Within PBEsol, InSc4N5 (I4/m) is found to have a direction-averaged hole mass mh (harmonic mean) of 0.433 m₀.
HfZrSbAs (P63mc) was studied in PBEsol, where its D(E) averaged from about 0.4 eV below to about 0.4 eV above EF equals 0.282 states/eV per atom and its ΔE relative to the P-6m2 configuration equals -0.876 meV/atom.
Within HSE06, Ca2ZnSn (Fm-3m) is found to have an average volume per atom of 27.2 Å³/atom.
Within PET-MAD-S 1.6 (machine-learned potential), CdLiCsF₆ (P-31c, No. 163) is found to have an incompressibility of 24 GPa.